DFT results

According to sX-LDA, monoclinic BaTeO₄(001) (P2₁/c) (t_film = 6.8 Å) has a computed direct gap Eg,dir of 4.170 eV.
According to HSE06+D3, a sheet of alpha-ZrI2 (P21/m) (1 layer) has a computed direct gap Eg,dir of 0.871 eV. Measurements on bulk ZrI2 (α (β-MoTe2 type), P21/m) find a band gap of 0.1 eV (approximate, electrical).
At the BLYP level, orthorhombic MgCdSSe(100) (Pmn2₁) (t_film = 8.3 Å) shows a computed direct gap Eg,dir of 2.313 eV.
According to HSE06, orthorhombic Sr₃In₂P₄ (Pnnm) has a computed direct gap Eg,dir of 1.335 eV.
At the r2SCAN+rVV10 level, an atomically thin sheet of trigonal PtSSe (P-3m1) (1 layer thick) shows a computed direct gap Eg,dir of 1.897 eV.
At the HSE03 level, the (11-20) surface of InGa3N2As2 (P3m1) (3.6 Å film) shows a computed direct gap Eg,dir of 2.473 eV.
According to PBEsol, a thin (010)-oriented layer of Ba₃In₂Bi₄ (slab thickness of about 7 Å, indexed in the ordered cell, In atoms nearest the surface replaced with Al) has a computed direct gap Eg,dir of 0.378 eV.
According to N12, tetragonal BaAl₂Te₄(101) (P4/nbm) (t_film = 10.5 Å) (remark: doubtful: the cells may differ in a second way, such as a distortion that only some of them made, so their differences needn't come from the stated change) has a computed direct gap Eg,dir of 1.774 eV.
At the HSE06+D3 level, an atomically thin sheet of monoclinic InSe₂ (C2/m) (3-layer) shows a computed direct gap Eg,dir of 1.471 eV.
At the r2SCAN level, monoclinic RbTlS(110) (C2/m) (t_film = 4.2 Å) shows a computed direct gap Eg,dir of 2.103 eV.
At the SOGGA level, the (11-20) surface of CuBiS2 (R-3m) (10.4 Å film) shows a computed direct gap Eg,dir of 0.563 eV. In experiments on bulk CuBiS2 (Pnma), the band gap is 1.65 eV.
According to r2SCAN+D3(BJ), an atomically thin sheet of monoclinic W₃Mo₂S₅Se₅ (Cm) (2-layer) has a computed direct gap Eg,dir of 1.641 eV.
At the HISS+SOC level, a sheet of GaBNP (C2/m) (5 layers) shows a computed direct gap Eg,dir of 3.292 eV.
At the r2SCAN+D3(BJ) level, an atomically thin sheet of rhombohedral CrS₂ (R3m) (2-layer) shows a computed direct gap Eg,dir of 0.939 eV.
According to PBEsol, rhombohedral Mg₄SeTe₃(11-20) (R3m) (t_film = 8.9 Å) has a computed direct gap Eg,dir of 2.485 eV.
At the HISS level, monoclinic AgCdInS₃(010) (Cm) (t_film = 6.1 Å) shows a computed direct gap Eg,dir of 2.661 eV.
At the r2SCAN level, monoclinic LaSbP₂(010) (Cm) (t_film = 7.9 Å) (remark: doubtful: the cells may differ in a second way, such as a distortion that only some of them made, so their differences needn't come from the stated change) shows a computed direct gap Eg,dir of 0.245 eV.
According to r2SCAN, the (001) surface of KBH4 (P42/nmc) (16.3 Å film) has a computed direct gap Eg,dir of 6.438 eV.
At the PBEsol level, monoclinic Mg₂HfO₄(100) (C2/m) (t_film = 21.1 Å) shows a computed direct gap Eg,dir of 3.876 eV.
At the HSEsol level, triclinic KHSe₃ (P-1) shows a computed direct gap Eg,dir of 1.667 eV.
According to HSE06, rhombohedral Bi₂Sb₂Te₃(11-20) (R-3m) (t_film = 8.7 Å) has a computed direct gap Eg,dir of 0.585 eV.
At the HSE12 level, rhombohedral Cd₃ZnSTe₃(11-20) (R3m) (t_film = 8.8 Å) shows a computed direct gap Eg,dir of 2.539 eV.
According to HISS, the (010) surface of CdHg4SeTe4 (Imm2) (4.6 Å film) has a computed direct gap Eg,dir of 1.959 eV.
At the HSE06 level, MgAg2GeSe4 (I-4) shows a computed direct gap Eg,dir of 1.470 eV and a hole effective mass mh* harmonically averaged over directions of 0.382 m_0.
At the HSEsol+SOC level, monoclinic Ag₂GeTe₃(010) (Cc) (t_film = 6.7 Å) shows a computed direct gap Eg,dir of 0.845 eV.
At the sX-LDA level, rhombohedral SrCaNF(11-20) (R3m) (t_film = 7.2 Å) shows a computed direct gap Eg,dir of 1.042 eV.
At the TM level, orthorhombic Sc₂Ga₃AlN₆(010) (Cmmm) (t_film = 19.2 Å) shows a computed direct gap Eg,dir of 0.574 eV.
At the r2SCAN level, an atomically thin sheet of rhombohedral Sr₂TeBr₂ (R-3m) (2-layer) (remark: doubtful: the result may owe much to the strain of another method's geometry) shows a computed direct gap Eg,dir of 3.816 eV.
At the rev-vdW-DF2 level, CaMgS2 (Cmcm) shows a computed direct gap Eg,dir of 2.901 eV.
At the HSE06 level, tetragonal SrBe₂P₂(100) (I4/mmm) (t_film = 9.1 Å) shows a computed direct gap Eg,dir of 0.729 eV.
At the LDA level, the (110) surface of Bi2Ti2O7 (C2/m) (16.7 Å film) shows a computed direct gap Eg,dir of 2.610 eV. As measured, bulk Bi2Ti2O7 (pyrochlore, Fd-3m) has a band gap of 2.8 eV (approximate).
At the HSE06 level, wolframite-type ScTaO₄(110) (t_film = 7.3 Å) shows a computed direct gap Eg,dir of 5.121 eV.